Calculated properties

Ca3Ir2B in C2/c
functional: PBEsol
remark: without LO-TO splitting
maximum zone-center phonon frequency (no LO-TO splitting): 836 cm-1

CrRh2 (0001) surface in P6_3/mmc, 19.1 Å thick film
functional: LDA
remark: doubtful: it includes the strain energy of another functional's geometry
surface energy per unit area: 1.80 J m⁻²

YScO4 in Cm
functional: r2SCAN
median of the energy distribution of optical transitions: 8.899 eV

CsKRhF6 in P3m1
functional: r2SCAN
highest spin magnetic moment among all atomic sites: 0.749 μB

MgScZrIr (110) surface in F-43m, 14.1 Å thick film
functional: SCAN+rVV10
remark: doubtful: it includes the strain energy of another functional's geometry
surface energy per unit area: 1.15 J m⁻²

fluorite-type CoSi2, Co-site Mo, 1 out of 8
functional: LDA
mean density of states in a window of roughly ±0.4 eV centred on EF: 0.286 states/eV per atom

Ce4Fe3B6 in R-3m
functional: r2SCAN
remark: doubtful
mean density of states in a window of roughly ±0.4 eV centred on EF: 0.946 states/eV per atom
spin polarisation in the vicinity of the Fermi level: -19.91 %
highest spin magnetic moment among all atomic sites: 3.014 μB

Zr2VCo3 in R-3m, neutral V vacancy, 24-atom cell
functional: r2SCAN
mean density of states in a window of roughly ±0.4 eV centred on EF: 0.886 states/eV per atom